{"formula": "low-cristobalite SiO2(101) (single-silanol coverage: 4.9 nm⁻²)", "case": "those unreacted O-H bonds that were held in place (4 per cell) around the step O-MoCl4* + BEt3 → O-MoEtCl3* + BEt2Cl (earlier: MoCl5 binds at O-H and loses Cl as HCl), 1.6 nm² cell", "xc": "finite-field PBEsol", "remark": "not checked against measurements; each bond is taken as a local mode", "total infrared stretching intensity before the reaction step, polarised perpendicular to the surface [km/mol]": 27}
{"formula": "Ge(100)-(2×1), with one SH and one H on each dimer, and every SH on the same side of the row", "case": "those unreacted Ge-H bonds that were held in place (4 per cell) around the step S-H* + SiMe3(NMe2) → S-SiMe3* + HNMe2, 1.3 nm² cell", "xc": "finite-field PBEsol", "remark": "not checked against measurements; the product may have lower forms; each bond is taken as a local mode", "summed IR stretch intensity (after the step, E ⊥ surface) [km/mol]": 36}
{"formula": "H-covered 3C-SiC(001)-2×1", "case": "those unreacted Si-H bonds that were held in place (14 per cell) around the step CH3(g) + H* → CH4(g) (at a surface Si atom), 1.5 nm² cell", "xc": "finite-field PBEsol", "remark": "not checked against measurements; each bond is taken as a local mode", "total infrared stretching intensity before the reaction step, polarised perpendicular to the surface [km/mol]": 142}
{"formula": "OH-terminated amorphous InGaZnO4 (6.9 OH nm⁻²)", "case": "those unreacted O-H bonds that were held in place (5 per cell) around the step O-SiH2(NHtBu)* + H2O → O-SiH2(OH)* + tBuNH2 (earlier: SiH2(NHtBu)2 binds at O-H and loses NHtBu as tBuNH2), 1.2 nm² cell", "xc": "finite-field PBEsol", "remark": "not checked against measurements; one small patch, and a learned potential made the glass; each bond is taken as a local mode", "total infrared stretching intensity before the reaction step, polarised perpendicular to the surface [km/mol]": 58}
{"formula": "(111) face of silicon with one OH grafted onto each outermost silicon atom", "case": "those unreacted O-H bonds that were held in place (4 per cell) around the step O-H* + MoO2Cl2 → O-MoO2Cl* + HCl, 1.2 nm² cell", "xc": "finite-field PBEsol", "remark": "not checked against measurements; an idealized termination; the product may have lower forms; each bond is taken as a local mode", "summed IR stretch intensity (after the step, E ⊥ surface) [km/mol]": 30}